Calculated properties

In2GaNSb2 (#115)
functional: PET-OMat-S (machine-learned potential)
shear modulus (Hill average): 20.63 GPa
Young's modulus (Hill average): 54.88 GPa
elastic constant C11: 80.76 GPa
elastic constant C12: 42.49 GPa
elastic constant C13: 42.67 GPa
elastic constant C33: 69.29 GPa

MoPtGe (#11)
functional: PET-OMat-S (machine-learned potential)
shear modulus (Hill average): 59.17 GPa
Young's modulus (Hill average): 159.5 GPa
Poisson's ratio (Hill average): 0.348
longitudinal speed of sound in a polycrystal: 4.456 km/s
transverse speed of sound in a polycrystal: 2.151 km/s
elastic Debye temperature: 287.2 K

half-Heusler LuNiSb, at 2 GPa
functional: GGA-PBEsol
shear modulus (Hill average): 71.00 GPa
Young's modulus (Hill average): 177.0 GPa
elastic constant C11: 227.1 GPa
elastic constant C12: 60.94 GPa
elastic constant C44: 63.93 GPa

BaSr3Ag4P2As2 (Cm)
functional: GGA-PBEsol
shear modulus (Hill average): 35.72 GPa
Young's modulus (Hill average): 88.99 GPa
highest zone-centre vibration of the computed cell: 271.2 cm⁻¹
energy of mixing from Sr2Ag2PAs and Ba2Ag2PAs in the P-6m2 structure: 3.955 meV/atom
Poisson's ratio (Hill average): 0.245
longitudinal speed of sound in a polycrystal: 4.192 km/s